Simulation summary

formula, space group, theory, modulus of rigidity [GPa], tensile modulus [GPa]
GdCuO3, R-3c, r2SCAN+U+rVV10, 85, 221